DFT results

Q: What does mBJ give for CdZn2S2Se in P3m1?
A: The hole mass (harmonic mean over directions) is 0.481 m_e.

Q: What does DFT-PBEsol give for O8Ti3Zr in Immm ((001)-plane biaxial strain: +2%, cell clamped out of plane)?
A: The hole mass (harmonic mean over directions) is 2.350 m_e, the energy relative to the unstrained cell is 15.80 meV/atom and the mean in-plane stress, positive in tension is 11.50 GPa.

Q: What does GLLB-SC give for O3Y2 in R-3c?
A: The hole mass (harmonic mean over directions) is 2.546 m_e.

Task: estimate the DFT (r2SCAN) result for O6Si2Sn in C2 (using the GeSi2O6 cell parameters).
Answer: hole mass (harmonic mean over directions) 2.582 m_e

Task: estimate the PBE+D3 result for Al2AsP in R3m.
Answer: hole mass (harmonic mean over directions) 0.285 m_e, shear modulus (Hill average) 44.53 GPa, Young's modulus (Hill average) 111.9 GPa, elastic constant C11 144.6 GPa and elastic constant C12 47.30 GPa

Task: estimate the WC result for GeSc2Se2Te2 in I-4m2 (remark: doubtful: the gap is so narrow that the bands may be inverted).
Answer: hole mass (harmonic mean over directions) 0.239 m_e

Task: estimate the r2SCAN+D3(BJ) result for AgAlClP in R3m (remark: doubtful).
Answer: hole mass (harmonic mean over directions) 0.476 m_e

Task: estimate the AM05 result for SnSiO4 in F-43m (remark: doubtful).
Answer: hole mass (harmonic mean over directions) 2.207 m_e

Task: estimate the r2SCAN+D3(BJ) result for a 2D form of In6SSe5 (remark: doubtful).
Answer: hole mass (harmonic mean over directions) 5.277 m_e

Q: What does DFT (r2SCAN) give for PbZrO3 in Amm2 (-0.8% biaxial strain in the (001) plane)?
A: The hole mass (harmonic mean over directions) is 0.601 m_e, the energy relative to the unstrained cell is 1.758 meV/atom and the mean in-plane stress, positive in tension is -2.208 GPa.

Task: estimate the rev-vdW-DF2 result for Ge2S5SbSc in P3m1.
Answer: hole mass (harmonic mean over directions) 1.353 m_e

Task: estimate the DFT (LDA) result for chalcopyrite AgAlSe2 in I-42d.
Answer: hole mass (harmonic mean over directions) 0.309 m_e

Task: estimate the DFT (LDA) result for tetragonal OPb.
Answer: hole mass (harmonic mean over directions) 2.690 m_e

Q: What does DFT-PBE give for AgLaO6Ti2 in P4/mmm (+3.6% biaxial strain parallel to (001))?
A: The hole mass (harmonic mean over directions) is 1.881 m_e and the mean in-plane stress, positive in tension is 9.334 GPa.

Q: What does DFT-PBE give for Ga3P2As in P3m1?
A: The hole mass (harmonic mean over directions) is 0.147 m_e, the shear modulus (Hill average) is 47.50 GPa, the Young's modulus (Hill average) is 116.4 GPa, the elastic constant C11 is 141.3 GPa and the elastic constant C12 is 39.01 GPa.

Q: What does DFT (r2SCAN) give for Be3HgS2Se2 in Pmm2 (-1% biaxial strain parallel to (010)) (remark: doubtful)?
A: The hole mass (harmonic mean over directions) is 0.676 m_e.

Q: What does DFT (r2SCAN) give for LaH2F in P6/mmm (remark: doubtful)?
A: The hole mass (harmonic mean over directions) is 0.383 m_e.

Q: What does PBE+D3(BJ) give for NbCl5 in I4/m (remark: doubtful)?
A: The hole mass (harmonic mean over directions) is 3.330 m_e.

Task: estimate the DFT-PBE result for GdLuO3 in P3m1.
Answer: hole mass (harmonic mean over directions) 0.899 m_e, shear modulus (Hill average) 35.61 GPa, Young's modulus (Hill average) 98.56 GPa, elastic constant C11 240.4 GPa, elastic constant C12 144.3 GPa and elastic constant C13 93.17 GPa

Q: What does mBJ give for ScAl5N6 in C2/m (+1% uniaxial strain along [010])?
A: The hole mass (harmonic mean over directions) is 0.644 m_e.

Task: estimate the PBE+D3(BJ) result for O2Si in Pna2_1 (-1.5% biaxial strain parallel to (001)) (remark: doubtful).
Answer: hole mass (harmonic mean over directions) 3.972 m_e

Task: estimate the DFT-PBEsol result for Ba2ZrPbO6 in Fm-3m (-3% biaxial strain in the (001) plane, other dimensions held) (remark: doubtful).
Answer: hole mass (harmonic mean over directions) 1.221 m_e

Task: estimate the mBJ result for AlInN4Sc2 in I-4m2.
Answer: hole mass (harmonic mean over directions) 0.729 m_e

Task: estimate the DFT-PBEsol result for O6Pb2SnTi in P4/mmm.
Answer: hole mass (harmonic mean over directions) 0.467 m_e

Q: What does DFT-PBEsol give for C2InScZn in P-4m2 (remark: doubtful)?
A: The hole mass (harmonic mean over directions) is 0.347 m_e.

Task: estimate the DFT-PBEsol result for GeHfN8Si4 in I-4 (under uniaxial strain of +1.5% in the [001] direction) (remark: doubtful).
Answer: hole mass (harmonic mean over directions) 2.078 m_e

Task: estimate the PBE+D3(BJ) result for Janus SSeSn in P3m1 (+1.5% biaxial strain parallel to (0001)) (remark: doubtful).
Answer: hole mass (harmonic mean over directions) 0.497 m_e

Task: estimate the DFT-PBEsol result for Mg2O4SnZn in I4mm (at a pressure of 2 GPa) (remark: doubtful).
Answer: hole mass (harmonic mean over directions) 1.453 m_e

Task: estimate the vdW-DF-cx result for F2H2KSc in R3m (remark: doubtful).
Answer: hole mass (harmonic mean over directions) 3.528 m_e

Q: What does DFT (LDA) give for theta-Al2O3?
A: The hole mass (harmonic mean over directions) is 3.485 m_e.

Task: estimate the optB88-vdW result for wurtzite CSn in P6_3mc (-0.75% biaxial strain parallel to (0001)).
Answer: hole mass (harmonic mean over directions) 0.172 m_e, energy relative to the unstrained cell 1.669 meV/atom and mean in-plane stress, positive in tension -2.142 GPa

Task: estimate the RPBE result for Li2NbO6Ta in R3 (under uniaxial strain of +2.4% in the [11-20] direction).
Answer: hole mass (harmonic mean over directions) 2.034 m_e